Simulation summary

According to ωB97M-V/SMD//B3LYP-D4, the second intermediate in the aqueous cleavage of the In-As bond of In(OH)2(H2O)-AsH2 (a cluster model of InAs) by HF (4 further explicit waters, etchant at 1 mol/L, a path on which the metal first binds the new group; at this point: with the bond whole and a new group other than water on the metal) has a WBI of the In–As bond to the leaving group of 0.45, an IAO charge on the central In atom of 1.48 e, a leaving As atom charge (IAO) of 0.27 e and a Wiberg bond index of the newly formed In–F bond of 0.42.